1. orthorhombic Co₆FeMn₅ (Cmmm), neutral V_Co (next to 2 Fe and 6 Mn), 36-atom cell: GGA-PBEsol near-Fermi-level density of states (DOS, window half-width ≈ 0.4 eV) 0.912 states/eV per atom, DOS spin polarization near EF 61.32 %, total spin magnetic moment of the cell 71.8 Bohr magnetons, largest single-site spin moment (m_max) 2.878 Bohr magnetons
2. Y6RuO12 (R-3), neutral O vacancy (next to 1 Ru), 38-atom cell: r²SCAN near-Fermi-level density of states (DOS, window half-width ≈ 0.4 eV) 0.003 states/eV per atom, total spin magnetic moment of the cell 6 Bohr magnetons, largest single-site spin moment (m_max) 1.854 Bohr magnetons
3. cubic CuIrSc₂ (Fm3̄m), neutral V_Sc, 32-atom cell: r2SCAN+SOC near-Fermi-level density of states (DOS, window half-width ≈ 0.4 eV) 0.552 states/eV per atom
4. orthorhombic In₂Y₃La (Pmc2₁): r²SCAN near-Fermi-level density of states (DOS, window half-width ≈ 0.4 eV) 1.005 states/eV per atom